DFT results

Al₃AsIn₂Sb₄ [R3m]
functional: r2SCAN+rVV10
ΔH_f: -0.24 eV/atom

W3Ru [Immm]
functional: r2SCAN+SOC
ΔH_f: 0.17 eV/atom

PbCaF4 [I41/amd]
functional: PET-MAD-S 1.6 (machine-learned potential)
ΔH_f: -3.41 eV/atom

BCV₂ [Amm2]
functional: HSE06
ΔH_f: -0.67 eV/atom

Al₂CuPt₂Ru [P4̄m2]
functional: optB86b-vdW
ΔH_f: -0.22 eV/atom

As₂O₆Sr [P3̄1m]
functional: PBEsol
ΔH_f: -1.87 eV/atom

ClF₂Na₃ [P3̄m1]
functional: PET-MAD-S 1.6 (machine-learned potential)
ΔH_f: -2.62 eV/atom

TiNbAu [P-3m1]
functional: vdW-DF-cx
ΔH_f: -0.27 eV/atom

CuGa₃P₂S₂ [P4̄m2]
functional: AM05
ΔH_f: -0.47 eV/atom

Ba9TeSe2 [C2/m]
functional: vdW-DF3-opt2
ΔH_f: -0.89 eV/atom

Ba₂Cu₂La₂S₄SeTe [Amm2]
functional: r2SCAN
ΔH_f: -1.88 eV/atom

AlIn₂P₂Se₂ [C2/m]
functional: RPA@r2SCAN
ΔH_f: -0.28 eV/atom

La2BiSb [P4/mmm]
functional: PBEsol
ΔH_f: -1.16 eV/atom

fluorite-type O₂Sn
functional: LDA
remark: doubtful: it includes the strain energy of another functional's geometry
ΔH_f: -1.81 eV/atom
measured: O2Sn (tetragonal, P42/mnm): formation enthalpy = -580.7 kJ/mol (298 K)

AgCuGe₄P₆ [Cm]
functional: LDA
remark: doubtful: it includes the strain energy of another functional's geometry
ΔH_f: 0.00 eV/atom

Mg₂Rh [I4/mcm]
functional: BEEF-vdW
ΔH_f: -0.38 eV/atom

YTeI [P4/nmm]
functional: r2SCAN
ΔH_f: -1.40 eV/atom

MgNb₂Rh₃ [P4/mmm]
functional: r2SCAN+rVV10
ΔH_f: -0.47 eV/atom

AsNa₂O₄Y [P2/m]
functional: PBEsol
ΔH_f: -2.02 eV/atom

AsB₄P₂Sb [P4̄m2]
functional: TPSS
ΔH_f: -0.02 eV/atom

GaNb [Cmmm]
functional: LDA
ΔH_f: -0.29 eV/atom

KLi₂RbSe₂ [P4mm]
functional: GAM
ΔH_f: -0.96 eV/atom

AgMgPdZr [F4̄3m]
functional: HSE06
remark: doubtful: it includes the strain energy of another functional's geometry
ΔH_f: -0.44 eV/atom

Ba₂Li₂S₂Se₃Zr [C2/m]
functional: r2SCAN
ΔH_f: -1.93 eV/atom

GeSc2STe3 [R3m]
functional: mBEEF
remark: doubtful: it includes the strain energy of another functional's geometry
ΔH_f: -1.07 eV/atom

Cu₂Pd₃W [P4/mmm]
functional: r2SCAN
ΔH_f: -0.06 eV/atom

CuNb₂OS₅ [P1]
functional: PBEsol
ΔH_f: -0.82 eV/atom

Mo₂S₄V [C2/m]
functional: HSE06
remark: not the ground state
ΔH_f: -1.01 eV/atom

Sn₃Te₈Zr [P2/m]
functional: HSE06
remark: doubtful: it includes the strain energy of another functional's geometry
ΔH_f: -0.25 eV/atom

Au₂BaP₂Sr [Imm2]
functional: PBEsol
ΔH_f: -0.94 eV/atom

Cl₄Cu₂Zn [I4̄2m]
functional: HSE06
ΔH_f: -0.92 eV/atom

Ba₃BiO [Pm3̄m]
functional: PBEsol
ΔH_f: -1.59 eV/atom